Computed values

Calculations on a chlorine interstitial in Pt2Al3 [P-3m1] with PBEsol + defect scattering theory (remark: not checked against measurements; a host atom left its site as it relaxed; spin-orbit coupling would change it) yield an average residual resistivity per at.% over crystal directions, dilute limit of 41.9 μΩ cm per at.%.